Calculated properties

Within HISS+SOC, beta-RbSiH3 is found to have a theoretical E_gap of 3.08 eV.
Within PBEsol, the (11-20) face of ordered Hf2In0.5Ga0.5N (space group P-6m2) (d_slab = 6.4 Å) is found to have an E_surf of 2.03 J/m^2.
Within PBEsol, the (100) face of ScAlGe (space group Cmcm) (d_slab = 5.9 Å) is found to have an E_surf of 1.41 J/m^2.
Within MACE-MPA-0+D3(BJ) (machine-learned potential), Mg3Al2SiO8 (space group Cm) is found to have a bulk modulus of 161 GPa.
A (001) film of RhAsTe (about 12 Å thick) was studied in HSE06, where its E_vac − E_CBM equals 4.55 eV.
Within r2SCAN, the (110) face of TaNi2Al3 (space group P4/mmm) (d_slab = 4.0 Å) (remark: doubtful) is found to have a D(E) averaged from about 0.2 eV below to about 0.2 eV above EF of 0.520 states/eV per atom.
ordered In0.25Al0.75P0.5As0.5 (space group P-4m2) was studied in optB86b-vdW, where its theoretical max. energy gap near EF equals 1.337 eV and its theoretical energy separation between the highest filled and lowest empty states equals 1.337 eV.
SrMgZn (space group P4/nmm) was studied in HSE03, where its D(E) averaged from about 0.2 eV below to about 0.2 eV above EF equals 0.607 states/eV per atom.
The (001) face of SrMg6La5 (space group Immm) (d_slab = 8.4 Å) was studied in HSE06 (remark: doubtful), where its D(E) averaged from about 0.2 eV below to about 0.2 eV above EF equals 1.175 states/eV per atom.
The point defect Y_Ca in Ca2Nb2O7 (space group Fd-3m) (1 of 8 replaced) was studied in DSH, where its theoretical max. energy gap near EF equals 3.323 eV and its theoretical energy separation between the highest filled and lowest empty states equals 0.000 eV. As measured, undoped Ca2Nb2O7 (phase not stated) has a band gap of 4.3 eV (powder).
Within r2SCAN, the (11-20) face of Ti2GeN (space group R-3m) (d_slab = 7.5 Å) is found to have a theoretical E_gap of 0.00 eV.
Within r2SCAN, the (110) face of NbIr5Ga4 (space group P4/mmm) (d_slab = 6.2 Å) is found to have a mean NN distance of 2.557 Å, a z_max − z_min of the slab's atomic positions of 4.704 Å and a shortest interatomic contact of 2.470 Å.
Within PBEsol, NaCuZnSnS4 (space group I-4) is found to have a hole conductivity effective mass (directional harmonic mean) of 0.402 mₑ, a G_Hill of 18.41 GPa, a VRH-averaged elastic modulus E of 49.94 GPa, an energy of mixing ΔE_mix (reference states: Na2ZnSnS4 and Cu2ZnSnS4, both in space group I-42m) of 29.41 meV atom⁻¹, a Poisson's ratio from the Hill-averaged bulk and shear moduli of 0.356 and an isotropic aggregate VP of 4.651 km s⁻¹.
FeCoNi8 (space group P4/m) was studied in AM05, where its net spin moment equals 0.92 μ_B/atom.
The (110) face of VMo (space group P4/nmm) (d_slab = 10.8 Å) was studied in MACE-MPA-0 (machine-learned potential), where its E_surf equals 2.71 J/m^2.
Pb substituting for Ge in Ni2Ge (space group P63/mmc) (1 in 12) was studied in HSE06 (remark: doubtful: it includes the strain energy of another functional's geometry), where its substitution energy equals 1.84 eV.
The point defect Sn_Sb (next to 4 In) in In5AlP3Sb3 (space group Cm) (1 of 9 replaced) was studied in HSE06, where its theoretical energy separation between the highest filled and lowest empty states equals 0.000 eV.
Within HSE06, the point defect Zn_Si in SrAl3Si (space group I4mm) (1 of 5 replaced) is found to have a D(E) averaged from about 0.4 eV below to about 0.4 eV above EF of 0.273 states/eV per atom.
Within PBEsol, the point defect Ni_Co in Co2Pd9Au (space group P4/mmm) (1 of 8 replaced) is found to have a substitution energy of -0.09 eV.
Within MS-PBEl, Nb2PtAl3 (space group P63/mmc) is found to have a D(E) averaged from about 0.4 eV below to about 0.4 eV above EF of 0.391 states/eV per atom.
Within r2SCAN, the (110) face of Mg2YAg (space group F-43m) (d_slab = 12.4 Å) is found to have a theoretical E_gap of 0.00 eV.
The (100) surface of In4GaP2As3 (space group C2) (9.3 Å film) was studied in HISS, where its ionization potential equals 5.00 eV.
The neutral point defect V_Mg (next to 4 S) in ordered Mg0.5Cd0.5S0.75Se0.25 (space group Cm) (supercell size: 32 atoms, reference: pure elements) was studied in AM05 (remark: doubtful: it includes the strain energy of another functional's geometry), where its ΔEf equals 5.63 eV.
The (001) face of UB12 (space group Fm-3m) (d_slab = 11.1 Å) was studied in rVV10, where its vacuum work function equals 5.17 eV. In the lab, UB12 (Fm-3m) shows a work function of 2.96 eV (298 K).
Within HISS, Hf9Zr3N5F (space group P1) (far configuration) is found to have a D(E) averaged from about 0.4 eV below to about 0.4 eV above EF of 0.340 states/eV per atom.
The neutral point defect P_As (next to 2 Al and 2 Ga) in ordered Ga0.5Al0.5P0.75As0.25 (space group P1) (supercell size: 32 atoms, reference: pure elements) was studied in PBEsol+D3(BJ) (remark: doubtful: it includes the strain energy of another functional's geometry), where its ΔEf equals -0.23 eV.
A sheet of PbO (space group Pnma) (4 layers) was studied in r2SCAN+rVV10, where its cleavage energy equals 0.36 J/m^2.
ordered Rb0.5Na0.5Mg0.25Cd0.75Bi (space group Fmm2) was studied in PBEsol, where its volume equals 33.0 Å³ per atom.
A free-standing 2D crystal of TiMoSe4 was studied in r2SCAN+rVV10, where its vacuum work function equals 5.84 eV.
Within MACE-MPA-0 (machine-learned potential), the (001) face of YScPd (space group Pnma) (d_slab = 12.5 Å) is found to have an E_surf of 0.98 J/m^2.
Se substituting for O in HfZr3O (space group R-3m) (1 in 7) was studied in r2SCAN (remark: doubtful), where its substitution energy equals 4.49 eV.
Within HSE06, Mg6Te5Se (space group C2/m) is found to have a bulk modulus of 52 GPa.